First-principles data

Zr-Al-Ga-Sn compound Zr10AlGaSn6 (space group No. 162) by WC (remark: doubtful: it includes the strain energy of another functional's geometry) -> excess enthalpy over a mechanical mixture of P63/mcm Zr5AlSn3 and P63/mcm Zr5GaSn3 0.639 meV/atom